Calculated properties

Q: What does G₀W₀@r2SCAN give for SiC (Pbca)?
A: The calculated min. direct gap (G0W0, incl. SOC) is 4.25 eV and the calculated direct QP gap minus fundamental QP gap (G_0W_0, SOC included) is 0.39 eV.